First-principles data

## LaAlH6 (space group R-3m)
r2SCAN results
energy of formation: -0.43 eV per atom

## VMnBr6 (space group C2, No. 5)
r²SCAN+U+rVV10 results
density: 4.36 g/cm³

## ReCu3Ba4O12 (space group R-3m, No. 166)
r2SCAN results
remark: the magnetic order is undecided
net moment: 0.10 μB per atom

## CoCuK2F6 (space group P42/mcm, No. 132)
r²SCAN+U results
theoretical band gap: 0.14 eV

## EuIrAl4Si2 (space group P4/mmm)
PBE results
energy of formation: -0.60 eV per atom

## SbSI (antimony sulfoiodide) (space group Pnma, No. 62)
HSE06 results
theoretical band gap: 1.98 eV
experiment: optical gap 1.95 eV (paraelectric, 300 K, optical absorption edge)

## TaHfAs (space group Pnma, No. 62)
r2SCAN results
net moment: 0.00 μB per atom

## Ti3Ta2S6 (space group R-3m)
r²SCAN+D3 results
energy of formation: -1.47 eV per atom

## U2Cs5S4ICl8 (space group Immm, No. 71)
r²SCAN+rVV10 results
energy of formation: -2.00 eV per atom

## NiAg2O2 (space group P-3m1, No. 164)
r2SCAN results
net moment: 0.03 μB per atom

## LiIO4 (lithium periodate) (space group P2/c, No. 13)
r2SCAN results
energy of formation: -0.77 eV per atom

## MnAsS (space group Pmn21)
PBE results
net moment: 0.00 μB per atom